model 2 of the a-SiO2/a-InGaZnO4 interface with a nearby O vacancy and added H, 6.6 Å into the a-InGaZnO4 from interface 1 | HISS (remark: one site in one model; the defect moves or rebonds away from this site; a lower structure may be missing; the passivant doesn't stay bonded at the defect; an unsure charge correction; its depth differs with its charge; not checked against measurements) | passivation reaction energy at the midgap Fermi level of amorphous InGaZnO4, chemical potential set by H2 molecules (negative if exothermic): -1.67 eV
trigonal Ni2Al3 [P-3m1], (10-10) face, D513 structure, 17.3 Å slab, cut between atomic planes 1.16 Å apart, with Al outermost on one side and Ni and Al on the other, reconstructed in a cell of 6.30 × 6.30 Å at 101° | r2SCAN | vacuum work function (on the side cut with Al outermost): 3.97 eV | vacuum work function (on the side cut with Ni and Al outermost): 4.24 eV